Computed values

| crystal | case | functional | nearest-neighbour C–Ga distance, charge state -1 [angstrom] | magnitude of the C displacement from its lattice site for defect charge -1 [angstrom] |
|---|---|---|---|---|
| zinc-blende gallium antimonide | point defect C$_{\mathrm{Sb}}$ | HSE | 2.09 | 0.01 |
| zinc-blende gallium phosphide | point defect C$_{\mathrm{P}}$ | HSE | 2.04 | 0.01 |